O vacancy near the interface of HfO2/SiO2 on Si(001) (model 2), 2.8 Å deep in a-SiO2 beyond interface no. 3 (second interface of SiO2 with HfO2), site bound to 2 Si; HSE06 hybrid DFT (remark: one site in one model; a metastable level; the carrier is trapped on other atoms nearby; its rebonding leaves an atom further out short of a bond; the defect moves or rebonds away from this site; not converged with the cell's size; this method missed its lab check; includes rebonding); ΔQ (+2/+1) 16.3 amu^½ Å
bulk crystalline InF3 [R-3c], etch reaction InF3(s) + 2 CH3SH(g) → InF(SCH3)2(g) + 2 HF(g); HSE06-D3(BJ)//r2SCAN+rVV10 (remark: only r2SCAN+rVV10 has a lab check's verdict); overall ΔE per removed atom 2.30 eV
bare hexagonal La2O3(0001), etch step *La + *OH + HBr(g) → *La-Br + H2O(g) (HBr turning OH into H2O; once the site has reacted with 1 HBr), 1.20 nm² cell; r2SCAN+rVV10; change in outward dipole moment per cell after the reaction step and removal of any gaseous product, relative to the surface before the step -0.26 e Å
amorphous mixed oxide of indium, gallium and zinc in the atomic proportions 3:1:1, In atom (bonded to 6 O at 2.13 to 2.24 Å), no defects, quench #6; HSE06 on r2SCAN geometries (remark: such values missed their lab check, which had only other elements; a learned potential made the glass); ¹¹⁵In quadrupolar coupling constant C_Q 152 MHz
(Y, Ta)-codoped t-Hf0.5Zr0.5O2 (P42/nmc) with dopants on 6.25% and 6.25% of cation sites, respectively, film constrained in plane to the (001) net of the polar phase, biaxially strained by 0%, own lowest-energy orientation, alloy modeled by one Hf14Zr14Y2Ta2O64 SQS; DFT (PBEsol) (remark: the same calculation in r2SCAN+rVV10 missed its lab check); relative energy with respect to the ferroelectric Pca2_1 film 41.7 meV per formula unit
β-Si3N4(0001) with 6.0 NH2 and 6.0 NH per nm², loss peak (mostly the scissor of NH2 bonded to Si) in the infrared difference spectrum (after less before, reacting groups only, field normal to the surface, 20 cm-1 line width) of the step N-H* + Mo(NtBu)2(NMe2)2 → N-Mo(NtBu)2(NMe2)* + HNMe2, 1.5 nm² cell; r2SCAN+rVV10 (remark: such values missed their lab check in r2SCAN+rVV10; the product may have lower forms); ω_harm 1530 cm⁻¹
gaseous C2F5I, name: pentafluoroiodoethane; binary-encounter-Bethe (BEB) theory on G0W0 levels//ωB97X-D3(BJ) (remark: not checked against measurements); electron impact energy at maximum σ_ion 95 eV
m-hafnium(IV) oxide, palladium-on-hafnium substitution, charge -1, spin 1/2, about C1 symmetry, nucleus: Pd with 6 O at 1.97 to 2.24 Å, part of the defect and with the most spin; HSE06 hybrid DFT (remark: transition-metal guests' couplings missed their lab check; the orbital term is left out, and may be large); anisotropic hyperfine parameter b for ¹⁰⁵Pd (A∥ = a + 2b) -38.3 MHz